Simulation summary

C2MoSi (space group P3m1), +3% [0001] uniaxial strain, lateral dimensions fixed
functional: DFT-LDA
density of electronic states g(E) within roughly 0.2 eV on either side of the Fermi level: 0.294 states/eV per atom
average electron speed at the Fermi level: 3.764 10⁵ m/s
strain-induced change in total energy: 13.29 meV atom⁻¹
σ (uniaxial, tension positive): 13.21 GPa

Heusler AlCrFe2
functional: DFT (PBE)
density of electronic states g(E) within roughly 0.2 eV on either side of the Fermi level: 0.938 states/eV per atom
average electron speed at the Fermi level: 1.270 10⁵ m/s
electron spin polarization in an energy window around EF: 88.00 %
maximum atom-resolved spin moment: 0.975 Bohr magnetons

AgIrMo4Pt2 (space group Pmm2), (001) in-plane biaxial strain of +0.75%
functional: DFT-LDA
density of electronic states g(E) within roughly 0.2 eV on either side of the Fermi level: 0.707 states/eV per atom
strain-induced change in total energy: 3.229 meV atom⁻¹
average in-plane stress (σxx + σyy)/2 (tensile > 0): 4.381 GPa

AuCuNi2Sn2 (space group P-3m1), cell parameters taken from CuPd2AuSn2
functional: r2SCAN meta-GGA
density of electronic states g(E) within roughly 0.2 eV on either side of the Fermi level: 0.381 states/eV per atom

Co2IrRu (space group C2/m)
functional: DFT-LDA
density of electronic states g(E) within roughly 0.2 eV on either side of the Fermi level: 1.456 states/eV per atom
average electron speed at the Fermi level: 3.307 10⁵ m/s
electron spin polarization in an energy window around EF: -7.27 %
maximum atom-resolved spin moment: 1.235 Bohr magnetons

Cd2MgNiO4 (space group P3m1)
functional: r2SCAN meta-GGA
density of electronic states g(E) within roughly 0.2 eV on either side of the Fermi level: 0.219 states/eV per atom
electron spin polarization in an energy window around EF: -88.03 %
maximum atom-resolved spin moment: 1.557 Bohr magnetons

BaPd2As2 (space group C2/m), on the lattice of BaNi2As2
functional: DFT (PBEsol)
density of electronic states g(E) within roughly 0.2 eV on either side of the Fermi level: 0.772 states/eV per atom

HgLa2PbSi2 (space group Imm2), uniaxially strained by +1.5% along [100]
functional: PW91
density of electronic states g(E) within roughly 0.2 eV on either side of the Fermi level: 0.371 states/eV per atom